We ran r²SCAN+U on the Se 3d5/2 core level of MnSeO4 (space group Cmcm) and found that its electron binding energy with the valence band edge E_v taken as zero is 58.98 eV.